Calculated properties

[rev-vdW-DF2] rhombohedral Ir3MnO8 in R-3m, under uniaxial strain of +2% in the [11-20] direction: average strain perpendicular to the loading direction = -0.863 %
[SCAN] cubic Fe4ReV in F-43m (remark: doubtful): magnetic moment = 1.39 μ_B/atom
[GW (G₀W₀@PBEsol)] rock-salt tantalum monocarbide, -2.4% equibiaxial strain in (111): average DOS within approximately ±0.2 eV of the Fermi level = 0.283 states/eV per atom, mean Fermi velocity ⟨v_F⟩ = 10.44 10⁵ m/s
[DFT-PBEsol] tetragonal AgF4Sc in P4/mmm: median of the optical transition energies = 8.947 eV
[SevenNet-l3i5 (machine-learned potential)] orthorhombic AsS4Sc6 in Cmcm (remark: without LO-TO splitting): highest phonon wavenumber at q = 0 (without LO–TO splitting) = 369 cm^-1
[hybrid DFT (HSE06)] ZnSiPSb in Cc: theoretical smallest direct gap = 1.481 eV, directionally averaged hole effective mass (harmonic mean) = 0.207 m_0
[DD-r2SCANH] triclinic Ba2Na2O2S4U in P-1, +4.5% equibiaxial strain in (001): theoretical energy band gap = 3.28 eV
[DFT-PBEsol] orthorhombic CsCuSe3U in Cmcm, +1% equibiaxial strain in (100): magnetic moment = 0.33 μ_B/atom
[r2SCAN-L] triclinic Ag5Sn2 in P-1: average DOS within approximately ±0.2 eV of the Fermi level = 0.318 states/eV per atom
[DFT (r2SCAN)] AgGaS2 in P3m1: heat of formation = -0.51 eV/atom; vs experimental value: AgGaS2 (I-42d): formation enthalpy = -302.8 kJ/mol (298 K, EMF)
[hybrid DFT (HSE06)] orthorhombic Ag2Te3Ti in Cmc2_1: theoretical smallest direct gap = 0.917 eV
[PET-OMat-S (machine-learned potential)] MnFePt2Ni2 in P2 (remark: doubtful): heat of formation = -0.12 eV/atom
[rVV10] monoclinic Br3C3N3 in C2/c: theoretical smallest direct gap = 3.243 eV
[DFT (LDA)] rhombohedral Al4GaZn3 in R-3m, +2.4% [1-100]/[11-20] shear strain: average DOS within approximately ±0.2 eV of the Fermi level = 0.345 states/eV per atom
[DFT-PBEsol] AlB2-type niobium diboride: volume = 9.1 Å3/atom
[TASK] orthorhombic Cd2SSe2Zn in Cmc2_1, under uniaxial strain of -1.2% in the [100] direction: theoretical smallest direct gap = 2.415 eV
[rev-vdW-DF2] Sn2TeS6 in P-31m: theoretical energy band gap = 0.63 eV
[DFT (LDA)] trigonal C2NbTa in P-3m1, at 12 GPa (remark: doubtful): average DOS within approximately ±0.2 eV of the Fermi level = 0.467 states/eV per atom
[rVV10] C4H10N2S4 in P21/c: heat of formation = -0.17 eV/atom
[DFT (r2SCAN)] ScAgV2O7 in C2: heat of formation = -2.59 eV/atom
[PET-OMat-S (machine-learned potential)] tetragonal Cr2Si2Y in I4/mmm, -1% equibiaxial strain in (001): volume = 15.9 Å3/atom
[TASK] orthorhombic NiSiTi, +1.2% [010]/[001] shear strain: average DOS within approximately ±0.4 eV of the Fermi level = 0.428 states/eV per atom
[DD-r2SCANH] monoclinic AlLu2O6Sc in C2/m, under uniaxial strain of -1.5% in the [010] direction: theoretical smallest direct gap = 6.589 eV
[vdW-DF3-opt2] Cd2B2SiO7 in P-421m: theoretical energy band gap = 3.03 eV
[MACE-MPA-0 (machine-learned potential)] hexagonal AgSn in P6/mmm: volume = 24.7 Å3/atom
[GFN1-xTB (tight binding)] rock-salt titanium monocarbide: compression modulus = 273 GPa; vs experimental value: bulk modulus = 242 GPa (rock-salt)
[SG4] monoclinic Rb2Se4Sn2Sr in C2/m (remark: doubtful): directionally averaged hole effective mass (harmonic mean) = 0.557 m_0
[SevenNet-l3i5 (machine-learned potential)] hexagonal KLiRbSb in P-6m2: volume = 36.4 Å3/atom
[PBEsol+SOC] NpSi3 in P4/mmm, +0.8% biaxial strain in the (001) plane: magnetic moment = 0.00 μ_B/atom
[SevenNet-l3i5 (machine-learned potential)] Re3FePdNi3 in P4mm: volume = 13.2 Å3/atom
[PBEsol+DMFT] tetragonal CoPt5Zn4 in P4/mmm: largest local d moment surviving at long times in the paramagnet = 1.816 Bohr magnetons, max. d-shell μ_inst = 1.962 Bohr magnetons
[DFT (r2SCAN)] rhombohedral Al2C2N3V3 in R3m: volume = 8.7 Å3/atom